DFT-HSE06 predicts that Sr$_{2}$YLaIr (P4/mmm, tetragonal) (remark: without LO-TO splitting) has a highest optical phonon frequency at Γ of 156 1/cm. DFT-PBEsol predicts that Rb$_{2}$AgF$_{3}$ (Immm, orthorhombic) (remark: without LO-TO splitting) has a highest optical phonon frequency at Γ of 239 1/cm.